| formula | space group | system | functional | remark | m_e* [m_e] |
|---|---|---|---|---|---|
| SrAgTeBr | P4/nmm | - | DFT (r2SCAN) | - | 0.22 |
| C16H22Se8 | P-1 | - | PBEsol+D3(BJ) | doubtful: the gap is so narrow that the bands may be inverted | 0.72 |
| MgAg2SnSe4 | I-4 | - | DFT (r2SCAN) | - | 0.12 |
| B7N5P2 | I-4m2 | - | vdW-DF2 | - | 1.06 |
| SnZn4S3Se2 | Imm2 | - | DFT-PBEsol | doubtful | 1.38 |
| CaSbO3 | C2/m | using the SrSbO3 cell parameters | mTASK | - | 0.39 |
| Cs4Ca2Cl4IBr3 | Amm2 | - | DFT-PBEsol | - | 0.36 |
| NaSbV4O12 | P-1 | under biaxial strain of +3% in the (001) plane, other dimensions fixed | DFT (r2SCAN) | - | 3.15 |
| Sr2Pd2TeSeO12 | C2 | - | r²SCAN+rVV10 | - | 2.44 |
| LaScAl2O6 | P4/mmm | - | DFT-PBEsol | - | 0.70 |
| 2H-YCuO2 | P6_3/mmc | under biaxial strain of +2.4% in the (10-10) plane, other dimensions fixed | hybrid DFT (HSE06) | - | 0.68 |
| Ag3GeF7 | R3m | using the Ag3TiF7 cell parameters | hybrid DFT (HSE06) | - | 0.48 |
| Cs2RbKCd4P4 | C2/m | +2% biaxial strain in the (010) plane | DFT (r2SCAN) | - | 0.07 |
| He | Im-3m | - | HSEsol | - | 1.28 |
| RaSiCl6 | R-3 | - | DFT (r2SCAN) | - | 0.67 |
| Be2SSe | I-42d | under biaxial strain of -1% in the (100) plane | hybrid DFT (HSE06) | doubtful | 0.34 |